Calculated properties

With HSE06 ΔSCF on r2SCAN geometries, we obtain for a hydroxyl's O at an O vacancy holding two H (charge +2) in amorphous InGaZnO4 (cooled at 3 K/ps) (remark: a learned potential made the glass; without the cell's charged background, about 0.2 eV higher per unit of positive charge; some sites include a lasting rearrangement of the glass) an avg. ΔBE(O 1s) (8 sites, vs. mean O BE of the defect-free film) of 1.42 eV, a minimum ΔEB(O 1s) over 8 sites, referenced to the mean for O in the defect-free film of 0.63 eV and an O 1s core-level binding energy shift relative to the O average in the defect-free film (maximum over 8 sites) of 1.97 eV.
Calculations on a Zn atom (bonded to 4 O; 2.97 Å from the defect) at interstitial H (charge +1; as a hydroxyl; nearest metals Zn at 2.3 Å, Zn at 2.4 Å, Zn at 2.6 Å, In at 2.8 Å and Zn at 3.0 Å) in amorphous 5:1:3 indium-gallium-zinc oxide with LAK on r2SCAN geometries (remark: such values missed their lab check; a learned potential made the glass) yield a ⁶⁷Zn quadrupole coupling constant (C_Q) of 26.4 MHz.
Calculations on the reaction Ir(MeCp)* + O* → Ir* + cyclo[C(CH3)CH(O)CHCHCH]* on Ir(100) with RPBE//rev-vdW-DF2 (remark: the saddle is only one stage's, and another may be higher; DFT didn't follow the whole path) yield a ΔE‡ from the separately adsorbed reactants of 3.17 eV.
With rev-vdW-DF2, we obtain for HfSSe over HfS2 (S, Hf and Se planes from the bottom up) under AbC AcB-to-AbC BaC sliding (bottom-up stacking notation, uppercase anions, strained into a commensurate 1×1 cell) (remark: not checked against measurements) a lattice constant of 3.645 Å, a shift in the vacuum electrostatic potential step, Δ(V_above − V_below) of -73.7 mV and a switchable P_2D (half the absolute change in vertical dipole per area) of 0.326 pC/m.
Calculations on Ru(acac)3 on the Zn-covered Ru(0001) surface (Zn coverage 15.7 nm⁻²) (1.59 nm² cell, acac: acetylacetonate) with rev-vdW-DF2 yield an adsorbate net charge from Bader charge analysis of 0.01 e, a change in surface work function after adsorption of -0.69 eV and a highest-frequency harmonic mode of the adsorbate of 3107 1/cm.
Calculations on the Y-F pair (Y_Hf–F_O) in hafnium orthosilicate in No. 141 (charge -1, spin 1/2, about Cs symmetry, nucleus: Y with 7 O at 2.20 to 2.37 Å and 1 F at 2.34 Å, part of the defect, 4.19 Å from the atom with the most spin) with HSE06 (remark: this charge is never the stable one) yield a local spin population from Voronoi analysis of 0.000 electrons.
With PBEsol on r2SCAN geometries, we obtain for vacancy-mediated Li diffusion in Ru2Al3 in No. 139 (substitutional on the Ru site, paired with a Ru vacancy, chemical potentials limited by the elemental phases or spontaneous vacancy formation, competing compounds neglected) (remark: the same calculation in r2SCAN missed its lab check; an upper bound; diffusion in real samples may be far faster) an activation energy for diffusion including vacancy formation in the ruthenium-rich limit of 5.30 eV and an activation energy for diffusion including vacancy formation in the aluminum-rich limit of 3.62 eV.
Calculations on an O atom (bonded to 3 Ga; 3.02 Å from the defect) at an O vacancy holding two H (charge +2; as one H on metal and a hydroxyl; the missing O was bonded to 3 Ga; nearest metals Ga at 1.8 Å, Ga at 1.8 Å, Ga at 2.5 Å, Ga at 3.3 Å and Ga at 3.4 Å) in Ga-Zn-O in the amorphous phase (Ga:Zn at. ratio 5:1) with HSE06 on r2SCAN geometries (remark: such values missed their lab check; a learned potential made the glass) yield a NQCC C_Q for ¹⁷O of 3.08 MHz.